DFT results

| Formula | Space group | Case | Method | Remark | Result |
|---|---|---|---|---|---|
| Ag₂Ni₃Mg | P3̄m1 | on the lattice of MgPd3Ag2 | DFT (r2SCAN) | - | nearest-neighbor distance averaged over all atoms 2.728 Å; d_avg (Ni site to first-shell neighbours) 2.890 Å |
| AgCuAl6 | Fm-3m | - | TM | - | mean atomic volume 15.4 Å³/atom |
| InAuO2 | P63/mmc | - | SevenNet-0 (machine-learned potential) | - | formation energy per atom -1.02 eV/atom |
| CoZn₃N | P4/mmm | +2% uniaxial strain along [001] | SCAN+rVV10 | - | electronic DOS in a window of about ±0.2 eV centered on the Fermi energy 0.272 states/eV per atom; spin polarisation near the Fermi level -21.01 %; maximum site-projected spin moment 0.861 μB; strain-induced change in total energy 4.253 meV atom⁻¹; uniaxial stress (+ tensile, − compressive) 5.467 GPa |
| V2CN | Amm2 | - | PET-OMat-S (machine-learned potential) | - | VRH shear modulus G 133.5 GPa; polycrystalline Young's modulus (Hill) 343.8 GPa; isotropic Poisson ratio (VRH) 0.287; longitudinal acoustic velocity (polycrystalline average) 8.993 km/s; isotropic aggregate V_S 4.912 km/s; elastic Debye temperature θ_D 767.5 K |
| ThSrI₆ | R3̄ | - | SG4 | - | electron band mass 1.54 m_e |
| Ga₂In₅As₇ | R3m | - | PET-OMAD-S (machine-learned potential) | - | lowest optical-branch frequency at the BZ center (negative for an imaginary mode) 24.65 cm⁻¹; mean phonon thermal conductivity κ_ph at a temperature of 300 K 11.32 W/m·K; lattice thermal conductivity perpendicular to the c axis at 300 K 11.88 W/m·K; c-axis component of the lattice thermal conductivity tensor at 300 K 10.19 W/m·K; direction-averaged lattice contribution to the thermal conductivity at 300 K with every element isotopically pure 11.36 W/m·K |
| Nb₂MgO₅ | Cmcm | on the lattice of MgTi2O5 | DFT (r2SCAN) | - | computed bandgap 0.00 eV |
| La2NiSi3 | Pmm2 | on the lattice of Sr2NiSi3 | DFT-PBEsol | - | total EPC strength λ 0.457; conduction-electron mean free path at 300 K 3.904 nm |
| Ni₂PtMn | P4/mmm | - | DFT-PBEsol | without LO-TO splitting | highest-frequency Γ mode without LO–TO splitting 266 cm⁻¹ |
| WFeB₄ | Immm | - | hybrid DFT (HSE06) | - | computed bandgap 0.00 eV |
| MgAg₂GeTe₄ | I4̄ | - | PET-MAD-S 1.6 (machine-learned potential) | - | formation energy per atom -0.34 eV/atom |
| MoK₂F₅ | P4/mmm | - | DFT (LDA) | not the ground state; doubtful | harmonic average of the effective mass of holes over crystal directions 2.245 m_e |
| ordered CsCuTe₀.₅Se₀.₅ | Pm | - | hybrid DFT (HSE06) | - | density 4.054 g/cm3; nearest-neighbor distance averaged over all atoms 2.795 Å; mean bond length at the Se site for 2-fold coordination 2.283 Å; mean bond length at the Te site for 2-fold coordination 2.455 Å |
| GaLuTe₃ | Cmc2₁ | on the lattice of ScGaTe3 | HSE06+D3(BJ) | - | computed minimum direct band gap 0.822 eV |
| Y2ScAlO6 | C2/m | - | SevenNet-0 (machine-learned potential) | doubtful: the cell and its end members may not have kept one structure | YScO₃–YAlO₃ mixing energy (Imma endmembers as reference) 14.85 meV atom⁻¹ |
| HfSn2S6 | P-3m1 | - | r2SCAN+D3(BJ) | - | density 4.925 g/cm3; nearest-neighbor distance averaged over all atoms 2.559 Å; a-axis lattice constant 3.649 Å; unit-cell edge length c 17.79 Å; mean distance d_avg of the 3 nearest atoms from the S site 2.559 Å |
| ZrGa2Si | P4/mmm | on the lattice of ZrGa2Al | DFT-PBEsol | doubtful | mean carrier speed at the Fermi energy 6.124 10⁵ m/s; c-axis resistivity scaling figure of merit (ρ_0λ) 8.471 10⁻¹⁶ Ω m² |
| Sc₂Ba₃S₆ | I4/mmm | on the lattice of Ba3Lu2S6 | DFT-PBEsol | doubtful | static relative permittivity 24.6 |
| Al₂GaNiAu₂Ti₃ | Amm2 | - | DFT (r2SCAN) | - | formation energy per atom -0.54 eV/atom |
| PtSn₂Se₆ | P3̄1m | - | r2SCAN+rVV10 | - | mean atomic volume 25.2 Å³/atom |
| AgLi₃Ba₄As₄ | Imm2 | - | PET-OMat-S+D3(BJ) (machine-learned potential) | - | lowest optical-branch frequency at the BZ center (negative for an imaginary mode) 65.97 cm⁻¹ |
| ZnPtIrMg | F4̄3m | - | MACE-MPA-0 (machine-learned potential) | - | formation energy per atom -0.46 eV/atom |
| ordered Mg₀.₂₅Hg₀.₇₅S₀.₅Te₀.₅ | R3m | +2% biaxial strain in the (0001) plane | MACE-MPA-0 (machine-learned potential) | - | lowest optical-branch frequency at the BZ center (negative for an imaginary mode) 20.51 cm⁻¹ |